Q: What does r2SCAN ΔSCF on r2SCAN+rVV10 geometries give for a C atom (in C2F3O2; bonded to 2 O and C) of the adsorbed product of the step OH* + CF3COOH → O2CCF3* + H2O on amorphous SiO2 with 4.1 OH per nm² (coverage 0.69 per nm²) (remark: not checked against measurements; one small patch, and a learned potential made the glass; the surface is metastable, as it has a lower form; the product may have lower forms)?
A: The ΔBE_initial-state(C 1s) vs. C bonded to 2 O and C in CF3COOH(g) is 0.61 eV.

Task: estimate the rev-vdW-DF2 result for AlCl3 adsorbed on the clean TaC(100) surface (coverage 0.78 per nm², intact) (remark: the same calculation in r2SCAN+rVV10 missed its lab check; counts from the monomer, though the vapour can be largely dimers).
Answer: energy of adsorption, negative when adsorption is favorable -2.65 eV

Q: What does GGA-PBEsol give for ZrO2 (Pca2₁) ((101) film at +2% biaxial strain, single domain, axis 1 the long one and 3 along the polarization as counted from fluorite) (remark: not checked against measurements)?
A: The C44 is 74 GPa, the C55 is 65 GPa and the C66 is 102 GPa.

Q: What does transition-state theory on optB88-vdW//r2SCAN+rVV10 give for MoOCl4 adsorbed on a full inhibitor layer of butylphosphonic acid (bound by BuPO3H2 → PC4H10O3* + ½ H2; 5.9 per nm²), less one molecule per cell, on clean (110) surface of molybdenum (1.54 nm² cell, gas at 10 Pa) (remark: not checked against measurements; each molecule is taken to wait as the bound ion; the adsorbed precursor is ionized, so this holds only at about one per cell; the reference layer relaxed to a lower form; with estimated vibrations)?
A: The log10(equilibrium coverage) of the molecularly adsorbed species at 400 °C, as a fraction of sites and with reactions neglected is 0.0.

Q: What does r2SCAN+rVV10 give for a single Mo adatom on the Cu_0.75Ge_0.25 top layer of Cu(111) (remark: this method missed its lab check on metal adatoms; the added element's arrangement is assumed)?
A: The adsorption energy relative to the free atom (negative = bound) is -2.265 eV.

Task: estimate the r2SCAN+rVV10 result for an N atom (bonded to 2 C and Ti, and to Si of the surface; one of 2 alike) of intact adsorbed Ti(NMe2)4 on clean Si(100)-p(2×2) surface with asymmetric dimers (coverage 0.85 per nm²) (remark: partly dissociated, with a bond stretched by over 18%).
Answer: internuclear distance of the nitrogen-carbon bond 1.48 Å, internuclear distance of the nitrogen-titanium bond 2.27 Å, N–Si bond length to the surface 1.85 Å and vertical distance above the highest heavy atom of the adsorbate-free surface 1.4 Å

Q: What does HSE06 on r2SCAN geometries give for an O atom (bonded to 1 Ga and 2 Zn; 3.08 Å from the defect) at an O vacancy (charge 0; the missing O was bonded to 1 In, 1 Ga and 2 Zn; nearest metals Ga at 1.5 Å, Zn at 1.5 Å, In at 2.2 Å, Zn at 2.5 Å and Zn at 3.6 Å) in a-InGaZnO4 (cooling rate 3 K/ps) (remark: such values missed their lab check; a learned potential made the glass)?
A: The NQCC C_Q for ¹⁷O is 4.25 MHz.

Task: estimate the HSE result for a V_P center in zinc-blende indium monophosphide in F-43m, No. 216 (net spin 1 μB at charge 0 and 0 μB at charge -1) (remark: one charge is never the lowest (negative U)).
Answer: acceptor ionization energy (0/-) 0.95 eV and E_CBM - E(0/-) 0.40 eV

Q: What does HSE06 at r2SCAN's lattice give for C on N's site next to C on Si's site in beta-Si3N4 in P63/m (charge +2, C1 but nearly Cs symmetry)?
A: The mean bond length d_C–N over 2 bonds of the defect C that forms the shortest single C–N contact is 1.365 Å and the length of the C-N bond (the defect's 3rd shortest) is 1.437 Å.

Task: estimate the DD-RSH-CAM result for an Al_Sr center in cubic strontium titanium oxide (remark: this method missed its lab check on levels).
Answer: PL FWHM (300 K, hole capture, initial charge 0) 0.75 eV

Task: estimate the DD-RSH-CAM result for a P_Al center in zinc-blende aluminium arsenide.
Answer: nearest-neighbor P-As distance (charge state -1) 2.39 Å and P off-site displacement, q = -1 1.15 Å

Q: What does r2SCAN + defect scattering theory give for a Cl_Ni center in Ni5Al3 in Cmmm, No. 65 (the 2a Ni site, with the a axis shorter than b) (remark: not checked against measurements)?
A: The orientationally averaged specific residual resistivity (dilute limit) is 42.2 μΩ cm per at.%, the residual resistivity increase per at.% of defects along [100], dilute limit is 34.8 μΩ cm per at.%, the specific residual resistivity along the b axis (dilute limit) is 54.0 μΩ cm per at.% and the dilute-limit defect resistivity per at.% for current along c is 37.7 μΩ cm per at.%.

Task: estimate the PBEsol ΔSCF on r2SCAN+rVV10 geometries result for a C atom (in C6H16N, which has no bond to the surface; bonded to 2 H, N and C; one of 3 alike) of reacted NEt3 (turned into C6H16N (with H from the slab, with no bond to the surface)) on TiN(111) with a complete O monolayer at the would-be N positions and 1/3 ML of H bound to O (coverage 1.08 per nm²) (remark: not checked against measurements; an idealized termination; other products may be lower; the hole is probably overscreened in this small cell; a charge-transfer final state, so the main line may lie higher).
Answer: core-level C 1s binding-energy shift (relative to C bonded to 2 H, N and C in gaseous NEt3, after adding the adsorbate-free surface's work function) 0.19 eV

Q: What does r2SCAN+rVV10 give for one CO molecule in organosilicate glass (SiCOH) with CH2 as a quarter of its bridges (modelled as Si32C16O48H32) (at one cell's bottleneck, in a ring of 7 Si and 7 O atoms, centred 2.46 Å from the nearest atom of the undisturbed glass, closest contact C to O 2.69 Å, at the transition state) (remark: the glass is a bond-switching model)?
A: The harmonic wavenumber ν̃ of the highest-frequency guest mode in a rigid glass matrix is 2150 cm⁻¹, the 2nd highest harmonic frequency of the guest (host atoms fixed) is 280 cm⁻¹, the 3rd largest harmonic wavenumber of the guest species with the host immobilized is 220 cm⁻¹, the 4th highest harmonic frequency of the guest (host atoms fixed) is 180 cm⁻¹ and the 5th highest harmonic frequency of the guest (host atoms fixed) is 170 cm⁻¹.

Task: estimate the ωB97X-D3(BJ) result for the transition state for the gas-phase ligand-exchange reaction WOCl4 + SiH2Cl2 → WH(O)Cl3 + SiHCl3 (singlet path).
Answer: bond-forming Si···Cl distance 2.30 Å and Si–Cl Mayer bond order (forming bond) 0.72

Task: estimate the rev-vdW-DF2 result for the reaction cyclo[CH2CH2CHCHCH2CHCHCH]* → cyclo[CCH2CH2CHCHCHCH2CH]* + H* on Al/Ir-terminated IrAl(110).
Answer: stretched C-H bond length in the TS geometry (bond breaking) 1.52 Å, transition-state imaginary-mode wavenumber with immobile slab atoms, sign dropped 870 cm⁻¹, net QTAIM charge on the adsorbate in the transition state -0.77 e and ΔZPE‡ (forward) -0.20 eV